r2SCAN ΔSCF on r2SCAN+rVV10 geometries predicts that a Mg atom (bonded to 6 C, and to 2 O of the surface) of intact adsorbed MgCp2 on non-crystalline HfO2 carrying 6.7 OH per nm² of surface (0.84 nm⁻² coverage) (remark: not checked against measurements; one small patch, and a learned potential made the glass; partly dissociated, with a bond stretched by over 18%) has a core-level Mg 2p3/2 binding-energy shift (relative to Mg bonded to 10 C in gaseous MgCp2) of -2.02 eV, an initial-state part of the Mg 2p3/2 shift (relative to Mg bonded to 10 C in gaseous MgCp2) of -1.12 eV and a final-state (screening) part of the Mg 2p3/2 shift (relative to Mg bonded to 10 C in gaseous MgCp2) of -0.90 eV.
r2SCAN ΔSCF on r2SCAN+rVV10 geometries predicts that a surface Mg atom (bonded to 5 O, and to O of the adsorbate; 0.1 Å above the adsorbate-free surface's top heavy atom; one of 2 alike) beside reacted acetylacetone (enol) (split into C5H7O2 (on Mg) and H (on O)) on clean MgO(100) slab (0.71 nm⁻² coverage) (remark: other products may be lower) has a Mg 2p3/2 relative binding energy (substrate line set to zero) of 0.53 eV, a Mg 2p3/2 initial-state shift vs. the substrate line of 0.34 eV and a final-state (screening) contribution to the Mg 2p3/2 binding energy shift from the substrate line of 0.19 eV.
r2SCAN ΔSCF on r2SCAN+rVV10 geometries predicts that a Mg atom (bonded to 6 C, and to 2 O of the surface) of intact adsorbed MgCp2 on Mo(110) surface with a 1/2 ML (2×1) oxygen overlayer in threefold sites (0.89 nm⁻² coverage) (remark: not checked against measurements; partly dissociated, with a bond stretched by over 18%) has a core-level Mg 2p3/2 binding-energy shift (relative to Mg bonded to 10 C in gaseous MgCp2, after adding the adsorbate-free surface's work function) of -0.85 eV, an initial-state part of the Mg 2p3/2 shift (relative to Mg bonded to 10 C in gaseous MgCp2, after adding the adsorbate-free surface's work function) of 1.05 eV and a final-state (screening) part of the Mg 2p3/2 shift (relative to Mg bonded to 10 C in gaseous MgCp2, after adding the adsorbate-free surface's work function) of -1.90 eV.
r2SCAN ΔSCF on r2SCAN+rVV10 geometries gives a Mg atom (bonded to 7 C, and to 2 N of the surface) of intact adsorbed MgCp2 on Si(100)-(2×1):H,NH2 with one of each on every dimer and all NH2 along the same edge of the row (0.85 nm⁻² coverage) (remark: not checked against measurements; partly dissociated, with a bond stretched by over 18%) a core-level Mg 2p3/2 binding-energy shift (relative to Mg bonded to 10 C in gaseous MgCp2) of -2.25 eV, an initial-state part of the Mg 2p3/2 shift (relative to Mg bonded to 10 C in gaseous MgCp2) of -0.86 eV and a final-state (screening) part of the Mg 2p3/2 shift (relative to Mg bonded to 10 C in gaseous MgCp2) of -1.39 eV.
r2SCAN ΔSCF on r2SCAN+rVV10 geometries predicts that a Mg atom (bonded to 5 C, and to 2 Ni and Si of the surface) of intact adsorbed MgCp2 on clean (010) face of orthorhombic NiSi (Pnma, shortest axis b) (0.89 nm⁻² coverage) (remark: not checked against measurements; the thin slab distorts; the surface is metastable, as it has a lower form; partly dissociated, with a bond stretched by over 18%; at best metastable, as a reacted form is lower) has a core-level Mg 2p3/2 binding-energy shift (relative to Mg bonded to 10 C in gaseous MgCp2, after adding the adsorbate-free surface's work function) of -1.44 eV, an initial-state part of the Mg 2p3/2 shift (relative to Mg bonded to 10 C in gaseous MgCp2, after adding the adsorbate-free surface's work function) of 1.14 eV and a final-state (screening) part of the Mg 2p3/2 shift (relative to Mg bonded to 10 C in gaseous MgCp2, after adding the adsorbate-free surface's work function) of -2.58 eV.
PBEsol ΔSCF on r2SCAN+rVV10 geometries predicts that a Mg atom (bonded to 4 C, and to 2 Ru of the surface) of intact adsorbed MgCp2 on clean RuAl(110) slab (1.00 nm⁻² coverage) (remark: not checked against measurements; partly dissociated, with a bond stretched by over 18%; at best metastable, as a reacted form is lower) has a core-level Mg 2p3/2 binding-energy shift (relative to Mg bonded to 10 C in gaseous MgCp2, after adding the adsorbate-free surface's work function) of -1.64 eV.
r2SCAN ΔSCF on r2SCAN+rVV10 geometries gives a Mg atom (bonded to 4 O of the surface) of the adsorbed product of the step O-H* + O-Mg(C5H5)* → (O)2Mg* + CpH (earlier: MgCp2 binds at O-H and loses Cp as CpH) on amorphous SiO2 with 4.1 OH per nm² (coverage 0.69 per nm²) (remark: not checked against measurements; one small patch, and a learned potential made the glass; the surface is metastable, as it has a lower form; the product may have lower forms) a core-level Mg 2p3/2 binding-energy shift (relative to Mg bonded to 10 C in gaseous MgCp2) of 1.27 eV, an initial-state part of the Mg 2p3/2 shift (relative to Mg bonded to 10 C in gaseous MgCp2) of 1.20 eV and a final-state (screening) part of the Mg 2p3/2 shift (relative to Mg bonded to 10 C in gaseous MgCp2) of 0.07 eV.
r2SCAN ΔSCF on r2SCAN+rVV10 geometries predicts that a Mg atom (bonded to 7 C, and to N of the surface) of intact adsorbed MgCp2 on β-Si3N4 (0001) with surface densities of 6.0 nm⁻² for NH2 and 6.0 nm⁻² for NH (0.67 nm⁻² coverage) (remark: not checked against measurements; partly dissociated, with a bond stretched by over 18%) has a core-level Mg 2p3/2 binding-energy shift (relative to Mg bonded to 10 C in gaseous MgCp2) of -1.94 eV, an initial-state part of the Mg 2p3/2 shift (relative to Mg bonded to 10 C in gaseous MgCp2) of -0.89 eV and a final-state (screening) part of the Mg 2p3/2 shift (relative to Mg bonded to 10 C in gaseous MgCp2) of -1.05 eV.
r2SCAN ΔSCF on r2SCAN+rVV10 geometries predicts that a Mg atom (bonded to 6 C, and to O of the surface) of intact adsorbed MgCp2 on Ru(0001) slab with an ordered (2×2) overlayer of O adatoms in threefold hcp positions (¼ monolayer) (0.99 nm⁻² coverage) (remark: not checked against measurements; partly dissociated, with a bond stretched by over 18%) has a core-level Mg 2p3/2 binding-energy shift (relative to Mg bonded to 10 C in gaseous MgCp2, after adding the adsorbate-free surface's work function) of -0.80 eV, an initial-state part of the Mg 2p3/2 shift (relative to Mg bonded to 10 C in gaseous MgCp2, after adding the adsorbate-free surface's work function) of 1.34 eV and a final-state (screening) part of the Mg 2p3/2 shift (relative to Mg bonded to 10 C in gaseous MgCp2, after adding the adsorbate-free surface's work function) of -2.14 eV.
r2SCAN ΔSCF on r2SCAN+rVV10 geometries predicts that a Mg atom (bonded to 4 C, and to 2 N and Al of the surface) of intact adsorbed MgCp2 on bare AlN(10-10) (coverage 1.08 per nm²) (remark: not checked against measurements; partly dissociated, with a bond stretched by over 18%) has a core-level Mg 2p3/2 binding-energy shift (relative to Mg bonded to 10 C in gaseous MgCp2) of -0.79 eV, an initial-state part of the Mg 2p3/2 shift (relative to Mg bonded to 10 C in gaseous MgCp2) of 0.50 eV and a final-state (screening) part of the Mg 2p3/2 shift (relative to Mg bonded to 10 C in gaseous MgCp2) of -1.29 eV.
PBEsol ΔSCF on r2SCAN+rVV10 geometries predicts that a Mg atom (in C5H5Mg; bonded to 5 C, and to 3 Co of the surface) of reacted MgCp2 (split into C5H5Mg (on Co) and C5H5 (on Co)) on bare (0001)-oriented cobalt surface (1.19 nm⁻² coverage) (remark: not checked against measurements; other products may be lower) has a core-level Mg 2p3/2 binding-energy shift (relative to Mg bonded to 10 C in gaseous MgCp2, after adding the adsorbate-free surface's work function) of -1.63 eV.